DFT results

Task: estimate the r2SCAN+rVV10 result for SnTa2O7 (I-4m2).
Answer: calculated density 7.18 g/cm^3, energy above the lowest-energy combination of other phases 62 meV per atom and cohesion energy 6.72 eV/atom

Q: What does r2SCAN+rVV10 give for YAgPo2 (P-42_1m)?
A: The calculated density is 8.16 g/cm^3, the energy above the lowest-energy combination of other phases is 40 meV per atom and the cohesion energy is 3.91 eV/atom.

Task: estimate the r2SCAN meta-GGA result for ReFe4Ir (Cmmm).
Answer: calculated density 13.18 g/cm^3, energy above the lowest-energy combination of other phases 118 meV per atom, cohesion energy 5.57 eV/atom and density of states at the Fermi energy 0.77 per eV per atom

Q: What does r2SCAN meta-GGA give for LuIrIn (P-62m)?
A: The calculated density is 13.10 g/cm^3, the energy above the lowest-energy combination of other phases is 9 meV per atom, the cohesion energy is 5.40 eV/atom and the density of states at the Fermi energy is 0.56 per eV per atom.

Task: estimate the r2SCAN meta-GGA result for Hf2Nb2C3 (P4/mmm).
Answer: calculated density 10.28 g/cm^3, energy above the lowest-energy combination of other phases 197 meV per atom, cohesion energy 7.60 eV/atom and density of states at the Fermi energy 0.70 per eV per atom

Q: What does r2SCAN meta-GGA give for WMoC2 (Imm2)?
A: The calculated density is 12.15 g/cm^3, the energy above the lowest-energy combination of other phases is 1 meV per atom, the cohesion energy is 7.37 eV/atom and the density of states at the Fermi energy is 0.17 per eV per atom.

Task: estimate the r2SCAN meta-GGA result for Si11N12 (I-43m).
Answer: calculated density 2.98 g/cm^3 and cohesion energy 5.84 eV/atom

Task: estimate the r2SCAN+rVV10 result for scheelite-type SrZnF4.
Answer: calculated density 4.49 g/cm^3, energy above the lowest-energy combination of other phases 22 meV per atom and cohesion energy 4.63 eV/atom

Q: What does r2SCAN+rVV10 give for beryllium telluride (P6_3mc)?
A: The calculated density is 5.07 g/cm^3, the energy above the lowest-energy combination of other phases is -459 meV per atom and the cohesion energy is 3.65 eV/atom.
Experimentally, BeTe (F-43m) has a cohesive energy of 661 kJ/mol (heats of formation). Experimentally, BeTe (zincblende, F-43m) has a density of 5.09 g/cm³ (calculated (X-ray) density).

Q: What does r2SCAN meta-GGA give for Re2Al2Si (I4mm) (spin-paired calculation)?
A: The calculated density is 11.00 g/cm^3, the cohesion energy is 5.66 eV/atom and the density of states at the Fermi energy is 0.874 per eV per atom.

Task: estimate the r2SCAN meta-GGA result for ScMg2Al20 (Amm2).
Answer: calculated density 2.75 g/cm^3, energy above the lowest-energy combination of other phases 25 meV per atom, cohesion energy 3.51 eV/atom and density of states at the Fermi energy 0.35 per eV per atom

Q: What does r2SCAN+rVV10 give for Cu2P2Cl (P2_1/c)?
A: The calculated density is 4.45 g/cm^3, the energy above the lowest-energy combination of other phases is 1 meV per atom and the cohesion energy is 3.69 eV/atom.

Q: What does r2SCAN meta-GGA give for LaRuSb (P4/nmm)?
A: The calculated density is 8.10 g/cm^3, the cohesion energy is 5.05 eV/atom and the density of states at the Fermi energy is 0.39 per eV per atom.

Task: estimate the r2SCAN+rVV10 result for ZnMo2S7 (P-42_1m).
Answer: calculated density 2.87 g/cm^3, energy above the lowest-energy combination of other phases 389 meV per atom and cohesion energy 3.92 eV/atom

Q: What does r2SCAN meta-GGA give for Rb4SnO4 (P-1)?
A: The calculated density is 4.29 g/cm^3, the energy above the lowest-energy combination of other phases is -77 meV per atom and the cohesion energy is 3.58 eV/atom.

Q: What does r2SCAN+rVV10 give for AgNbSe3 (Cmcm)?
A: The calculated density is 6.90 g/cm^3, the energy above the lowest-energy combination of other phases is 10 meV per atom, the cohesion energy is 4.26 eV/atom and the density of states at the Fermi energy is 0.06 per eV per atom.